Simulation summary

| formula | space group | case | functional | energy of formation [eV/atom] | experiment |
|---|---|---|---|---|---|
| PdTi11O24 | C222 | - | r²SCAN+U | -3.04 | - |
| Pt2Ga3 | P-3m1 | - | r²SCAN | -0.64 | - |
| Ni2Mn2Th5N9 | I4/mmm | - | r²SCAN+rVV10 | -1.27 | - |
| Sc3Ti4WTc4Ru4 | Fm-3m | - | r²SCAN | -0.49 | - |
| HgZnF4 | I41/a | no spin | r²SCAN | -2.07 | - |
| In2Hf3N4 | P-3m1 | - | r²SCAN | -1.38 | - |
| rock-salt ThC | Fm-3m | - | r²SCAN+rVV10 | -0.43 | formation enthalpy = -125 kJ/mol (NaCl type) |
| HfV9O25 | P-1 | - | r²SCAN+U | -2.35 | - |